| crystal | symmetry | case | method | result |
|---|---|---|---|---|
| In4P2AsSb | R3m | neutral antisite Sb on the As sublattice, 32-atom supercell | hybrid DFT (HSE06) | calculated energy gap between occupied and unoccupied states 0.000 eV |
| Al2InMgSi2 | Pmn21 | - | BLYP | density of states within about 0.4 eV of the Fermi energy 0.328 states/eV per atom |